First-principles data

According to DFT-HSE06, interstitial H near the interface of amorphous HfO2 on amorphous In2O3 (0.9 Å into the amorphous In2O3 from interface 1, bonded to 1 O at charge +1, bonded to 2 In at charge -1) (remark: one site in one model; one charge is only metastable; its depth differs with its charge; this method missed its lab check) has a +1/-1 trap level above the valence band edge of amorphous In2O3 of 3.70 eV, an EC − Et (+1/-1, a-In2O3) of -1.67 eV, a +1/-1 trap level above the valence band edge of amorphous HfO2 of 3.98 eV and an EC − Et (+1/-1, a-HfO2) of 1.57 eV.